DFT results

DFT-r2SCAN run on RhPO4 (space group Imma) finished: formation energy = -1.72 eV/atom
DFT-r2SCAN run on V2Ni2Pt (space group Immm) finished: formation energy = -0.35 eV/atom
DFT-HSE06 run on K2MgSnO4 (space group I-4) finished: formation energy = -1.87 eV/atom
DFT-r2SCAN run on LuHf2N2 (space group R-3m) finished: formation energy = -1.63 eV/atom
DFT-HSE06 run on NaLi3CaGd4Mg3Si4O16F8 (space group C2) finished: formation energy = -3.29 eV/atom
r²SCANh run on AgIn8GaAl6O24 (space group P3m1) finished: formation energy = -2.25 eV/atom
DFT-r2SCAN run on Al4CO4 (space group Cc) finished: formation energy = -2.50 eV/atom [lab value: Al4CO4 (phase not stated): formation enthalpy = -557.8 kcal/mol, or -2.688 eV/atom (298 K, critically assessed value)]
DFT-r2SCAN run on La4ZnO4TeSe2 (space group I-4m2) finished: formation energy = -2.93 eV/atom
HSEsol run on Ag6Re2O8TeSe (space group P21) finished: formation energy = -0.84 eV/atom
DFT-r2SCAN run on Ti5Ge4 (space group P63/mcm) finished: formation energy = -0.72 eV/atom
r²SCAN+U run on Ba6Cm2Mo3O18 (space group R-3) finished: formation energy = -2.90 eV/atom
DFT-r2SCAN run on YPd4Cu6Au2 (space group Immm) finished: formation energy = -0.33 eV/atom
DFT-r2SCAN run on Cs2Sc3O2N2 (space group P21/m) finished: formation energy = -2.24 eV/atom
r²SCANh run on Ga11Al12Ge2As23 (space group P3m1) finished: formation energy = -0.51 eV/atom
r²SCAN+rVV10 run on MgZn2Cl6 (space group C2/c) finished: formation energy = -1.67 eV/atom
r²SCAN+rVV10 run on Ac2O2Te (space group I4/mmm) finished: formation energy = -3.32 eV/atom